Computed values

orthorhombic BAl$_3$As$_3$Sb in Ima2, No. 46 / SevenNet-0 (machine-learned potential) / isotropic shear modulus μ (Hill approximation) 28.36 GPa / aggregate Young's modulus Y (VRH) 74.93 GPa / VRH Poisson's ratio 0.321 / hardness (Vickers, empirical estimate) 4.282 GPa / polycrystalline P-wave velocity 5.112 km s⁻¹ / speed of sound (shear waves, polycrystal) 2.624 km s⁻¹
tetragonal HfTiCN in P4/mmm, No. 123, under biaxial strain of +1.5% in the (001) plane / MACE-MPA-0 (machine-learned potential) / lowest ω$_{opt}$(Γ) (< 0 if imaginary) 174.7 cm-1
VReS2Te2 in P-6m2, +1.5% biaxial strain parallel to (0001), zero out-of-plane strain / PBE+D3(BJ) / average nearest-neighbor distance 2.545 Å / minimum first-shell distance around Te 2.708 Å / distance from Te to its farthest first-shell neighbor 2.708 Å
orthorhombic Ti$_2$CaO$_5$ in Pmmn, No. 59, at a pressure of 5 GPa / PBE+rVV10L / calculated bandgap energy 2.92 eV